First-principles data

1. Nb2PdAl3 in P6_3/mmc, hexagonal, (11-22) facet: r2SCAN surface energy γ 2.32 J m⁻²
2. Pt2ZnAl in Fm-3m, (110) surface: r2SCAN surface energy γ 1.11 J m⁻²
3. Y4SnN3 in P63/mmc, (10-13) surface: r2SCAN+rVV10 (remark: perhaps lowered by a distortion) surface energy γ 1.73 J m⁻²
4. ScFe4Si2 in Pnnm, orthorhombic, (010) facet: r2SCAN surface energy γ 2.18 J m⁻²
5. SrMg in Pm-3m, (100) surface: r2SCAN+rVV10 surface energy γ 0.69 J m⁻²
6. Pb3(BO3)2 in R-3, (0001) surface: r2SCAN+rVV10 surface energy γ 0.13 J m⁻²
7. TiCrAs in P-62m, hexagonal, (20-21) facet: r2SCAN surface energy γ 1.45 J m⁻²
8. Y3GaO in Cmcm, orthorhombic, (010) facet: r2SCAN surface energy γ 1.04 J m⁻²
9. Sb3Te2 in P-3m1, trigonal, (10-12) facet: r2SCAN (remark: perhaps lowered by a distortion) surface energy γ 0.31 J m⁻²
10. CeMgGa3 in I-4m2, tetragonal, (110) facet: r2SCAN+rVV10 surface energy γ 1.12 J m⁻²
11. Ta4W in I4/m, tetragonal, (310) facet: r2SCAN surface energy γ 2.79 J m⁻²
12. Zr5Sb3S in P6_3/mcm, hexagonal, (11-22) facet: r2SCAN surface energy γ 1.04 J m⁻²
13. CaSmAlO4 in I4mm, (100) surface: r2SCAN surface energy γ 1.47 J m⁻²
14. indium monobromide in Cmcm, orthorhombic, (131) facet: r2SCAN+rVV10 surface energy γ 0.25 J m⁻²
15. ZrZn16Ge15As8P24 in P1, triclinic, (112) facet: r2SCAN surface energy γ 0.83 J m⁻²
16. MgSnAsP in I2_12_12_1, orthorhombic, (013) facet: r2SCAN+rVV10 surface energy γ 0.89 J m⁻²